DFT results

Within r²SCAN+U+rVV10 shifted to the HSE06 gap, MoCr2O8 in #8 is found to have a refractive index at 589 nm (at 13° from c) of 2.36, a refractive index at 589 nm (along b) of 2.57 and a refractive index at 589 nm (at 11° from a) of 2.64. Within DFT-r2SCAN, AlPt3Sr2Ge4 in #115 is found to have an interband ε2 (3 eV) of 9.2 and an interband ε2 (5 eV) of 6.8.